Within r2SCAN+rVV10, the reaction ZrCp(NMe2)3 → Zr(C5H5)(NMe2)2* + NMe2* (dissociative adsorption) on uncovered Ge(100)-p(2×2) with buckled surface dimers (1.28 nm² surface cell) is found to have a d_Zr-Ge (new bond, final state) of 2.83 Å and a d_N-Ge (new bond, final state) of 1.88 Å.